Simulation summary

At the GGA-PBEsol level, orthorhombic Al2Ga5N7 in Imm2, no. 44 (ordered Imm2 structure with 48% unlike-atom pairs) shows an energy relative to the Imm2 ordering with 29% unlike pairs of -1.209 meV/atom.
At the vdW-DF level, orthorhombic Mg2O7Zn5 in Imm2, no. 44 (ordered Imm2 structure with 48% unlike-atom pairs) shows an energy relative to the Imm2 ordering with 29% unlike pairs of -6.193 meV/atom.